Computed values

Within rev-vdW-DF2, the reaction CH3C(O)CHCCH2* → CH3C(O)CHCCH* + H* on Mo(321) (remark: not checked against measurements) is found to have a reaction energy relative to isolated adsorbed species, without coadsorbate interactions of -0.86 eV. O2(a) → 2 O(a) over Ru(10-15) was studied in RPBE//rev-vdW-DF2 (remark: not checked against measurements), where its reaction energy relative to isolated adsorbed species, without coadsorbate interactions equals -3.41 eV.